DFT results

When Ga on Zr's site next to N on O's site in monoclinic ZrO2 in P21/c is calculated with PBE0, the Eb ((Ga_Zr–N_O)⁴⁺ formed from Ga_Zr⁻ + N_O⁵⁺, positive means attraction) is 2.67 eV, the Eb ((Ga_Zr–N_O)³⁺ formed from Ga_Zr⁻ + N_O⁴⁺, positive means attraction) is 2.64 eV and the Eb ((Ga_Zr–N_O)²⁻ formed from Ga_Zr⁻ + N_O⁻, positive means attraction) is -0.04 eV.
We ran DFT-r2SCAN on the Sc_Hf–Liᵢ pair in monoclinic HfO₂ in P2₁/c and found that its Eb ((Sc_Hf–Liᵢ)⁰ formed from Sc_Hf⁻ + Liᵢ⁺, positive means attraction) is 0.54 eV.
We ran DFT-HSE06 on the C_Si–Oᵢ pair in β-N₄Si₃ (remark: some electrons of C_Si–O_i(-6) may be the host's own; C_Si–O_i(-6) may not be converged; C_Si–O_i can rearrange into a lower defect; C_Si(-4) can rearrange into a lower defect; some electrons of C_Si(-4) may be the host's own; C_Si(-4) may not be converged; the host may rearrange around O_i(-2)) and found that its Eb ((C_Si–Oᵢ)⁶⁻ formed from C_Si⁴⁻ + Oᵢ²⁻, positive means attraction) is -1.64 eV.
We ran PBE0 on the Li_Al–Y_Al pair in AlN (remark: the host may rearrange around Li_Al–Y_Al(+1)) and found that its Eb ((Li_Al–Y_Al)⁺ formed from Li_Al⁺ + Y_Al⁰, positive means attraction) is 0.98 eV.
When Al on Zr's site next to Ga on Hf's site in HfZrO4 in Pc (an ordered alloy) is calculated with DFT-HSE06, the Eb (Fermi level in the middle of the gap, positive means attraction) is 0.14 eV.
When In on Ga's site next to a vacancy of N in wurtzite GaN in P63mc is calculated with DFT-HSE06, the Eb (Fermi level at the valence band maximum, positive means attraction) is 0.04 eV, the Eb (Fermi level in the middle of the gap, positive means attraction) is 0.78 eV, the Eb (Fermi level at the conduction band minimum, positive means attraction) is 0.83 eV and the Eb (neutral defects, positive means attraction) is 0.83 eV.
When the Ga_Al–Zn_Al pair in alpha-Al₂O₃ in R3̄c is calculated with DFT-HSE06 (remark: some electrons of Ga_Al–Zn_Al(-3) may be the host's own; some electrons of Ga_Al(-2) may be the host's own), the Eb ((Ga_Al–Zn_Al)³⁻ formed from Ga_Al²⁻ + Zn_Al⁻, positive means attraction) is -0.72 eV.
We ran DFT-HSE06 on the Cl_O–Hᵢ pair in β-Ga₂O₃ in C2/m and found that its Eb ((Cl_O–Hᵢ)²⁺ formed from Cl_O⁺ + Hᵢ⁺, positive means attraction) is -0.35 eV and its Eb ((Cl_O–Hᵢ)⁰ formed from Cl_O⁺ + Hᵢ⁺ + 2 e⁻, positive means attraction) is -0.24 eV.